[r2SCAN+rVV10] surface site with coordination number 5 on α-AlF3(01-12), reaction Al* + 3 F* + 3 H(Me2amd)(g) → Al vacancy + Al(Me2amd)3(g) + 3 HF(g) (Me2amd = N,N'-dimethylacetamidinate) at a top Al atom (originally bonded to 5 F), 1.92 nm² surface cell (remark: this method missed its lab check on which materials etch): ΔE_overall per atom removed = 6.63 eV
[RPBE//r2SCAN+rVV10] (100) HfF4 surface, reaction Hf* + 4 F* + 2 H(Me2amd)(g) → Hf vacancy + HfF2(Me2amd)2(g) + 2 HF(g) (Me2amd = N,N'-dimethylacetamidinate) at a top Hf atom (originally bonded to 6 F), 1.52 nm² surface cell (remark: r2SCAN+rVV10 missed its lab check on which materials etch): ΔE_overall per atom removed = 2.03 eV
[HSE06-D3(BJ)//r2SCAN+rVV10] a-Al2O3 with an areal fluorine density of 7.2×10¹⁴ cm⁻², reaction Al* + 3 F* + 2 HNMe2(g) → Al vacancy + AlF(NMe2)2(g) + 2 HF(g) at a top Al atom (originally bonded to 2 O and 2 F), 1.11 nm² surface cell (remark: r2SCAN+rVV10 missed its lab check on which materials etch; one patch of a glass that a learned potential made; the surface is metastable, as it has a lower form): ΔE_overall per atom removed = 5.09 eV
[RPBE//r2SCAN+rVV10] fluorinated m-HfO2(-111) with 18.3 F/nm², reaction Hf* + 4 F* + Si(CH3)3(OCH3)(g) → Hf vacancy + HfF3(OCH3)(g) + SiF(CH3)3(g) at a top Hf atom (originally bonded to already come out onto the surface, 6.3 Å from its site, and has 6 F), reconstructed surface, 1.31 nm² cell (remark: r2SCAN+rVV10 missed its lab check on which materials etch; the surface has many rebuilt forms, and lower ones may exist; the surface is metastable, as it has a lower form): ΔE_overall per atom removed = 0.84 eV
[ωB97M-V//r2SCAN+rVV10] (-111)-oriented β-ZrF4 surface, reaction Zr* + 4 F* + 3 CH4(g) → Zr vacancy + ZrF(CH3)3(g) + 3 HF(g) at a top Zr atom (originally bonded to 6 F), 1.80 nm² surface cell (remark: r2SCAN+rVV10 missed its lab check on which materials etch): ΔE_overall per atom removed = 10.03 eV